Computed values

SiMe3(NHSiMe3) adsorbed on bare wurtzite ZnO(10-10), coverage 0.54 per nm², intact by r2SCAN+rVV10 (remark: at best metastable, as a reacted form is lower in r2SCAN+rVV10) → surface distortion energy 0.45 eV, deformation energy of the adsorbate 0.54 eV, interaction energy of the deformed adsorbate and surface -2.73 eV, non-local van der Waals contribution to the adsorption energy -0.66 eV